DFT results

1. AgAl3 in P-3m1: PBEsol electrical resistivity at 300 K 5.6 micro-ohm cm
2. CaCu5-type YCu5 in P6/mmm: PBEsol electrical resistivity at 300 K 10.1 micro-ohm cm